C4H5CdN2O4P [P21/c], (100) surface, ending in H (out of CHN) over CN (out of CHN) and C2H2 by r²SCAN+rVV10 -> cleavage energy 16.7 meV Å⁻², isotropic surface stress f (tensile positive) 0.2 N/m